First-principles data

DFT-PBEsol predicts that Ca2SnGeSe4 (P2/m) (-2.25% biaxial strain in the (001) plane, other dimensions held) has a lowest zone-center optical phonon frequency (negative if imaginary) of 56.72 cm⁻¹.
DFT-PBEsol predicts that AlGa2As3 (No. 36) (remark: without LO-TO splitting) has a highest optical phonon frequency at Γ of 350 cm⁻¹.
DFT (r2SCAN) predicts that Ti3N2O3 (No. 63) (remark: without LO-TO splitting) has a highest optical phonon frequency at Γ of 742 cm⁻¹.
DFT (LDA) gives HgTeSeS (No. 12) (remark: doubtful: it relaxed to a cell whose proportions differ from the given one's by over 8%) a V/N of 25 Å^3/atom.
r2SCAN+D3(BJ) predicts that ordered Ta0.25Nb0.75Se2 (No. 166) has a V/N of 22 Å^3/atom.
DFT (r2SCAN) gives Zn4STe3 (P3m1) a lowest zone-center optical phonon frequency (negative if imaginary) of 35.80 cm⁻¹.
hybrid DFT (HSE06) gives PbRb4P2 (No. 166) a lowest zone-center optical phonon frequency (negative if imaginary) of -304.1 cm⁻¹.
hybrid DFT (HSE06) predicts that BiLaNa2TeS3 (No. 6) (remark: doubtful: it includes the strain energy of another functional's geometry) has an enthalpy of mixing ΔH_mix from the P2/m end members Na2LaBiTe4 and Na2LaBiS4 of 8.788 meV per atom.
DFT (r2SCAN) predicts that ZrCuAg (I4mm) has a volumetric mass density of 8.514 g/cm3, a mean nearest-neighbour distance of 2.756 Å, a unit-cell parameter a of 3.398 Å, a lattice constant c of 8.871 Å and an average of the 10 shortest interatomic distances from the Cu site of 2.832 Å.
GW (G₀W₀@r2SCAN) gives SnGeO4 (I-4m2) (-2.4% biaxial strain in the (001) plane, other dimensions held) a calculated energy gap of 4.1 eV.
DFT-PBEsol predicts that Na2KGd3S6 (No. 12) (remark: without LO-TO splitting) has a highest optical phonon frequency at Γ of 268 cm⁻¹.
r2SCAN+rVV10 predicts that Sc2S3 (No. 167) (-0.8% biaxial strain in the (11-20) plane) has an E_strain of 1.151 meV per atom and an average in-plane stress (tensile positive) of -1.102 GPa.
DFT (r2SCAN) predicts that AlIn2N3 (No. 186) has a lowest zone-center optical phonon frequency (negative if imaginary) of 53.83 cm⁻¹, a lattice thermal conductivity at 300 K, averaged over x, y and z of 54.56 W m⁻¹ K⁻¹, a lattice thermal conductivity κ⊥ (normal to c) at 300 K of 62.37 W m⁻¹ K⁻¹, a κL along the c axis at 300 K of 38.96 W m⁻¹ K⁻¹ and a κl,avg (300 K, no isotope scattering) of 54.97 W m⁻¹ K⁻¹.
vdW-DF3-opt2 predicts that ordered Hg0.2Cd0.8Se0.8Te0.2 (No. 44) (on the lattice of HgZn4Se4Te) has a calculated energy gap of 0.2 eV.
DFT-PBEsol predicts that ordered Ga0.75Al0.25N (No. 160) (remark: without LO-TO splitting) has a highest optical phonon frequency at Γ of 763 cm⁻¹.
TASK predicts that Lu2S2Te (No. 71) has a harmonic mean of the directional hole effective masses of 0.369 m_0.